{"compound": "amorphous GaZnO_x (Ga/Zn = 1/1)", "system": "O atom (neighbours Ga at 1.85 Å (which has 4 O), Zn at 2.03 Å (4 O), Zn at 2.04 Å (4 O), Zn at 2.07 Å (5 O)), melt-quench model no. 8, without defects", "method": "r²SCAN", "remark": "not checked against measurements; a learned potential made the glass", "O 1s BE shift (initial state only) vs. mean O BE of the defect-free film [eV]": 0.09}
{"compound": "Pca2₁ Hf0.75Zr0.25O2 with 3.12% Ti on the cation sites", "system": "σ = 0, Hf23Zr8TiO64 SQS (one configuration), lowest path found for P reversal of 32 f.u., no constraint on the path", "method": "r2SCAN+rVV10", "volume per cation at the transition state [Å³]": 32.87, "calculated band gap Eg (at the transition state) [eV]": 3.48}
{"compound": "Sn at the coincidence-lattice interface of Ru(0001) on Ti(0001)", "system": "most favourable solute site, one atom per 1.01 nm² of interface, 16:13 surface-cell matching, twisted by 13.9°, Ti lattice strained 2.2% and 2.2%", "method": "r²SCAN", "remark": "an idealized interface, with no sites tried inside the Ti", "distance between the tin solute and its closest ruthenium neighbor [Å]": 2.71, "distance between the tin solute and its closest titanium neighbor [Å]": 2.80, "m_Hirshfeld of the Sn solute [Bohr magnetons]": 0.00, "Voronoi volume of the Sn solute [Å³]": 15.3}
{"compound": "bare Si(001) slab with the (2×1) reconstruction", "system": "band of the scissor of GeH2 bonded to two Ge (mixed with the scissor of GeH2 bonded to Ge; one mode per cell) at the reacting site after the step Ge2H6(g) → Ge2H5* + H* (at neighbouring atoms of two dimers in one row (bare Si and bare Ge)), supercell cross-section 2.4 nm²", "method": "r2SCAN+rVV10", "remark": "the product may have lower forms", "weight of the assigned motion in the band [%]": 69}
{"compound": "Sn(NMe2)4 adsorbed on aminated monoclinic HfO2(001), with 3.8 bridging NH2 and 3.8 bridging OH per nm²", "system": "undissociated, 0.95 molecules/nm²", "method": "r2SCAN+rVV10", "remark": "the surface is metastable, as it has a lower form; at best metastable, as a reacted form is lower in r2SCAN+rVV10", "q_ads (Bader, net) [e]": -0.03, "VL shift upon adsorption [eV]": 0.07}
{"compound": "a free-standing (11-20) film of 8 cation layers cut from hexagonal (P-3m1) La2O3", "system": "indexed on a 3.9 × 3.9 × 6.1 Å cell, with 4 H2O taken up on each face per 41 Å² cell", "method": "r2SCAN+rVV10", "remark": "the same calculation in HSE06 missed its lab check; some molecules are loosely bound and turn easily; sensitive to the arrangement of H; the k-mesh can miss a band edge", "ionisation energy from the bulk band edge (face with the higher vacuum level) [eV]": 5.63, "IP (bulk VBM, lower-vacuum-level side) [eV]": 5.45}
{"compound": "adsorbate-free GaN(11-20)", "system": "neutral Be atom on Ga's site, periodic surface cell, 1.14 nm²", "method": "HSE06-D3(BJ)//r2SCAN+rVV10", "remark": "r2SCAN+rVV10 missed its lab check; its electronic state is in doubt; may include the trapping of the dopant's carrier", "segregation energy from the fifth atomic plane to the topmost plane (negative means favourable) [eV]": -1.64, "energy change on moving the solute from the fifth to the second atomic layer (negative if favourable) [eV]": -0.89, "E_seg (atomic layer 5 → 3, negative if favorable) [eV]": -0.15, "layer-5-to-layer-4 segregation energy, negative if favored [eV]": -0.05}
{"compound": "gaseous ScCp2Br", "system": "name: bromobis(cyclopentadienyl)scandium", "method": "ωB97M-V//ωB97X-D3(BJ)", "cation relaxation energy (E_relaxed − E_neutral geometry) [eV]": -0.19, "ΔE for anion relaxation from the neutral equilibrium structure [eV]": -0.19}